First-principles data

Pt (#225), C(i), in 1 bar CH4 + 1 bar H2, provided no compound precipitates; PBEsol on rescaled r²SCAN geometries (remark: the same calculation in r2SCAN missed its lab check on heats of solution; run without spin, though r2SCAN would give the crystal moments); log₁₀ solubility of C (C/host atomic ratio) at 100 °C -32.8; log₁₀ solubility of C (C/host atomic ratio) at 400 °C -15.8; log₁₀ solubility of C (C/host atomic ratio) at 800 °C -7.7
V (#229), C at a vacancy trap site, equilibrium vacancies, 1 bar CH4 + 1 bar H2, compound formation excluded; PBEsol on rescaled r²SCAN geometries (remark: not checked against measurements; run without spin, though r2SCAN would give the crystal moments); log₁₀ solubility of C (C/host atomic ratio) at 100 °C -21.3; log₁₀ solubility of C (C/host atomic ratio) at 400 °C -8.9; log₁₀ solubility of C (C/host atomic ratio) at 800 °C -2.9
Ta (Im-3m), interstitial C, under 1 bar each of CH4 and H2, if no compound forms; RPBE on rescaled r²SCAN geometries (remark: the same calculation in r2SCAN missed its lab check on heats of solution; beyond the dilute limit, so only a formal value); log₁₀ solubility of C (C/host atomic ratio) at 100 °C 5.7; log₁₀ solubility of C (C/host atomic ratio) at 400 °C 5.6; log₁₀ solubility of C (C/host atomic ratio) at 800 °C 5.9
Pd (#225), C at a vacancy trap site, equilibrium vacancies, 1 bar CH4 + 1 bar H2, compound formation excluded; r²SCAN+rVV10 on rescaled r²SCAN geometries (remark: not checked against measurements; run without spin, though r2SCAN would give the crystal moments; a site further from the vacancy may bind it more); log₁₀ solubility of C (C/host atomic ratio) at 100 °C -28.2; log₁₀ solubility of C (C/host atomic ratio) at 400 °C -13.0; log₁₀ solubility of C (C/host atomic ratio) at 800 °C -5.6
Ti (#194), C at a vacancy trap site, equilibrium vacancies, 1 bar CH4 + 1 bar H2, compound formation excluded; r²SCAN+rVV10 on rescaled r²SCAN geometries (remark: not checked against measurements; a site further from the vacancy may bind it more; beyond the dilute limit, so only a formal value); log₁₀ solubility of C (C/host atomic ratio) at 800 °C 0.0
Ni3Si (#221), C(i), in 1 bar CH4 + 1 bar H2, provided no compound precipitates; r²SCAN+rVV10 on rescaled r²SCAN geometries (remark: not checked against measurements); log₁₀ solubility of C (C/host atomic ratio) at 100 °C -28.5; log₁₀ solubility of C (C/host atomic ratio) at 400 °C -13.8; log₁₀ solubility of C (C/host atomic ratio) at 800 °C -6.8
Rh (#225), C at a vacancy trap site, equilibrium vacancies, 1 bar CH4 + 1 bar H2, compound formation excluded; RPBE on rescaled r²SCAN geometries (remark: not checked against measurements); log₁₀ solubility of C (C/host atomic ratio) at 100 °C -36.2; log₁₀ solubility of C (C/host atomic ratio) at 400 °C -17.4; log₁₀ solubility of C (C/host atomic ratio) at 800 °C -8.4
SiTi (#62), C(i), in 1 bar CH4 + 1 bar H2, provided no compound precipitates; PBEsol on rescaled r²SCAN geometries (remark: not checked against measurements); log₁₀ solubility of C (C/host atomic ratio) at 100 °C -28.1; log₁₀ solubility of C (C/host atomic ratio) at 400 °C -13.2; log₁₀ solubility of C (C/host atomic ratio) at 800 °C -6.1
AlOs (#221), C(i), in 1 bar CH4 + 1 bar H2, provided no compound precipitates; DFT-r2SCAN (remark: not checked against measurements); log₁₀ solubility of C (C/host atomic ratio) at 100 °C -28.8; log₁₀ solubility of C (C/host atomic ratio) at 400 °C -13.6; log₁₀ solubility of C (C/host atomic ratio) at 800 °C -6.3
Co (#225), C at a vacancy trap site, ferromagnetic phase, vacancy content at equilibrium, exposed to 1 bar of CH4 and 1 bar of H2, barring compound precipitation; PBEsol on rescaled RPBE geometries (remark: not checked against measurements); log₁₀ solubility of C (C/host atomic ratio) at 100 °C -34.3; log₁₀ solubility of C (C/host atomic ratio) at 400 °C -16.3; log₁₀ solubility of C (C/host atomic ratio) at 800 °C -7.7
Al3Sc (#221), C(i), in 1 bar CH4 + 1 bar H2, provided no compound precipitates; r²SCAN+rVV10 on rescaled r²SCAN geometries (remark: not checked against measurements); log₁₀ solubility of C (C/host atomic ratio) at 100 °C -19.1; log₁₀ solubility of C (C/host atomic ratio) at 400 °C -8.3; log₁₀ solubility of C (C/host atomic ratio) at 800 °C -3.1
Al3Ti (#139), C(i), in 1 bar CH4 + 1 bar H2, provided no compound precipitates; RPBE on rescaled r²SCAN geometries (remark: not checked against measurements); log₁₀ solubility of C (C/host atomic ratio) at 100 °C -15.3; log₁₀ solubility of C (C/host atomic ratio) at 400 °C -6.3
Fe (#229), C at a vacancy trap site, ferromagnetic phase, vacancy content at equilibrium, exposed to 1 bar of CH4 and 1 bar of H2, barring compound precipitation; PBEsol on rescaled RPBE geometries (remark: not checked against measurements); log₁₀ solubility of C (C/host atomic ratio) at 100 °C -36.2; log₁₀ solubility of C (C/host atomic ratio) at 400 °C -17.3; log₁₀ solubility of C (C/host atomic ratio) at 800 °C -8.3
Nb (Im-3m), C trapped at a vacancy, vacancies in equilibrium, under 1 bar each of CH4 and H2, if no compound forms; r²SCAN+rVV10 on rescaled r²SCAN geometries (remark: not checked against measurements); log₁₀ solubility of C (C/host atomic ratio) at 100 °C -24.5; log₁₀ solubility of C (C/host atomic ratio) at 400 °C -10.6; log₁₀ solubility of C (C/host atomic ratio) at 800 °C -4.0
Ru (#194), C at a vacancy trap site, equilibrium vacancies, 1 bar CH4 + 1 bar H2, compound formation excluded; r²SCAN+rVV10 on rescaled r²SCAN geometries (remark: not checked against measurements); log₁₀ solubility of C (C/host atomic ratio) at 100 °C -54.2; log₁₀ solubility of C (C/host atomic ratio) at 400 °C -27.3; log₁₀ solubility of C (C/host atomic ratio) at 800 °C -14.6
W (Im-3m), interstitial C, under 1 bar each of CH4 and H2, if no compound forms; RPBE on rescaled r²SCAN geometries (remark: the same calculation in r2SCAN missed its lab check on heats of solution); log₁₀ solubility of C (C/host atomic ratio) at 100 °C -34.1; log₁₀ solubility of C (C/host atomic ratio) at 400 °C -16.5; log₁₀ solubility of C (C/host atomic ratio) at 800 °C -8.0
Ni (#225), C(i), ferromagnetic, CH4 and H2 partial pressures of 1 bar each, assuming no compound formation; PBEsol on rescaled RPBE geometries (remark: the same calculation in RPBE missed its lab check on heats of solution; beyond the dilute limit, so only a formal value); log₁₀ solubility of C (C/host atomic ratio) at 800 °C -1.7